Calculated properties

formula & system & functional & remark & result \\
\hline
NiAl Σ3 (112)[11̄0] symmetric tilt grain boundary (CsCl-type structure) & pulled along its normal at 0 K with the lateral lattice held, 44-site bicrystal 4.0 Å across at its narrowest with boundaries 13 Å apart, 450 eV cutoff, strain counted from the clean bicrystal's length, tension positive & r2SCAN & not fully relaxed & stress along the loading direction at 18% strain 17.4 GPa \\
perfect crystal of hcp Ru & pulled normal to (11-21) at 0 K with the lateral lattice held and no shear, in its smallest cell, which allows no slip, tension positive & r2SCAN & - & stress along the loading direction at 30% strain 41.9 GPa \\